Calculated properties

HSE06 on r²SCAN geometries run on amorphous InGaZnO4 (cooled at 3 K/ps), In atom (bonded to 5 O at 2.02 to 2.26 Å) (the lower in coupling of 2 such), defect-free, quenched sample 5 (remark: such values missed their lab check, which had only other elements; a learned potential made the glass; the sign means little, as η is near 1) finished: QCC C_Q for In-115 = -76 MHz